At the HSE06 level, Pb on Nb's site in B-Nb2O5 (space group C2/c) shows a distance from the Pb atom to its nearest neighbour, O (charge +1) of 2.09 Å, a displacement of the Pb atom from the lattice site (charge +1) of 0.12 Å, a distance from the Pb atom to its nearest neighbour, O (charge -1) of 2.04 Å, a displacement of the Pb atom from the lattice site (charge -1) of 0.06 Å, a distance from the Pb atom to its nearest neighbour, O (charge -3) of 2.27 Å and a displacement of the Pb atom from the lattice site (charge -3) of 0.31 Å.
According to r2SCAN, Cu-site Pb in cuprite dicopper oxide (remark: this charge state isn't settled) has a distance from the Pb atom to its nearest neighbour, O (charge 0) of 2.40 Å and a displacement of the Pb atom from the lattice site (charge 0) of 0.02 Å.